Simulation summary

compound  symmetry  system  functional  remark  result
MoPt2Si3  Pmc21  Zn at the Pt position (5-fold site), sublattice concentration 1/8  DFT-PBE  -  substitutional energy 2.09 eV
GaInPSb(11-20) surface  P3m1  thickness t = 8.4 Å  DFT-PBEsol  -  avg. NN distance rNN 2.453 Å; distance between the top and bottom atomic planes of the slab 7.110 Å; shortest nearest-neighbor distance 2.297 Å
Al4NP3  P-43m  -  DFT-PBE  -  volume 17.9 Å³/atom
TaBGe2  P3m1  Ga substituting for Ge (7-fold site), 1 in 18  WC  doubtful: it includes the strain energy of another functional's geometry  substitutional energy 0.32 eV
gamma-GaSe  -  neutral Se self-interstitial, +2% biaxial (0001) strain, 64-atom supercell, Se-rich conditions  PBE+D3(BJ)  -  formation energy E_f 0.74 eV
GeSi5  P-1  C substituting for Ge, 1 in 4  PET-OMat-S (machine-learned potential)  -  substitutional energy 1.55 eV
Ge2N4Si  R3m  -  DFT-PBEsol  -  enthalpy of formation -0.41 eV/atom
Cu2Ge2Y(100) surface  I4/mmm  thickness t = 4.0 Å  DFT-PBE  doubtful: it includes the strain energy of another functional's geometry  surface energy 1.23 J m-2